{"formula": "hydroxylated monoclinic ZrO2 (-111) facet with 4.5 μ-OH groups per nm²", "case": "surface Zr atom (bonded to 6 O, and to Cl of the adsorbate; 1.5 Å below the adsorbate-free surface's top heavy atom) beside reacted SiMe3Cl (split into C3H9Si (on O) and Cl (on Zr)), coverage 0.75 per nm²", "xc": "r2SCAN on r2SCAN+rVV10 geometries", "remark": "other products may be lower", "Bader charge of Zr (ground state) [e]": 2.64, "Bader charge of Zr (with the core hole, counting its charge) [e]": 2.69}
{"formula": "HfZrO4 (HZO)", "sg": "Pc", "case": "O self-interstitial adjacent to a H interstitial defect, polar orthorhombic phase, Hf and Zr in alternate (001) planes, charge -1, on the O site with 2 Hf at 2.04 to 2.14 Å and 1 Zr at 2.17 Å, atom: Zr with 8 O at 2.06 to 2.31 Å, 2.2 Å from the defect", "xc": "r2SCAN meta-GGA", "Bader charge of Zr (ground state) [e]": 2.66, "change in the Bader charge of Zr (from the perfect crystal) [e]": -0.01}